Task: estimate the DFT-HSE06 result for Zn(OH)2 [P212121].
Answer: HSE06 electron DOS mass 0.45 mₑ, n-type Fermi surface complexity factor Nv*K* from HSE06 1, minimum eigenvalue of the electron effective mass tensor at the HSE06 level 0.44 mₑ, maximum eigenvalue of the electron effective mass tensor at the HSE06 level 0.46 mₑ, HSE06 minimum direct CB1–CB2 splitting near the CBM 2.39 eV and assured Fermi surface complexity factor for electrons from HSE06 1

Task: estimate the HSE06 with spin-orbit coupling where it matters, at 300 K result for NaLi₂YP₂ [P-3m1].
Answer: HSE06 electron DOS mass 1.26 mₑ

Q: What does HSE06 with spin-orbit coupling where it matters, at 300 K give for AlGe2Te [P-3m1] (carriers: both)?
A: The HSE06 electron DOS mass is 0.50 mₑ and the density of states effective mass of holes calculated with the HSE06 hybrid functional is 0.39 mₑ.

Q: What does HSE06 with spin-orbit coupling where it matters, at 300 K give for NbRhGe [F-43m]?
A: The HSE06 electron DOS mass is 0.61 mₑ.

Task: estimate the HSE06 with spin-orbit coupling where it matters, at 300 K result for MgAs₂Cl₂ [R-3m].
Answer: HSE06 electron DOS mass 2.62 mₑ

Q: What does HSE06 with spin-orbit coupling where it matters, at 300 K give for GaGeSe [P-3m1]?
A: The HSE06 electron DOS mass is 0.13 mₑ.

Q: What does HSE06 with spin-orbit coupling where it matters, at 300 K give for SnICl [Pnma] (carriers: electrons)?
A: The HSE06 electron DOS mass is 1.42 mₑ.

Task: estimate the HSE06 with spin-orbit coupling where it matters, at 300 K result for HgGa₂Si₆Se₂ [R-3m].
Answer: HSE06 electron DOS mass 1.46 mₑ

Q: What does HSE06 with spin-orbit coupling where it matters, at 300 K give for hafnium oxysulfide (HfOS) [I4/m] (carriers: electrons)?
A: The HSE06 electron DOS mass is 1.73 mₑ.

Task: estimate the HSE06 with spin-orbit coupling where it matters, at 300 K result for In₂GeSe [I-42d] (carriers: electrons).
Answer: HSE06 electron DOS mass 0.03 mₑ

Q: What does HSE06 with spin-orbit coupling where it matters, at 300 K give for VRhGe [F-43m]?
A: The HSE06 electron DOS mass is 1.10 mₑ.

Task: estimate the HSE06 with spin-orbit coupling where it matters, at 300 K result for CaSn(OH)2S2 [P-3m1].
Answer: HSE06 electron DOS mass 2.61 mₑ